Calculated properties

Compound, Symmetry, System, measured, Theory, Theoretical E_g [eV]
rock-salt lead selenide, No. 225, +5.4% shear deformation between [001] and [110], "unstrained PbSe (cubic, Fm-3m): band gap 0.27 eV (300 K)", HSE06, 0.40
AgSrSi, No. 194, with the lattice vectors of SrCuSi, -, LDA+SOC, 0.00
ScRbO2, No. 122, P = 3 GPa, -, HSE06, 5.33
MgCd2ZnSe4, Cm, -, -, GW (G₀W₀@HSE06), 2.48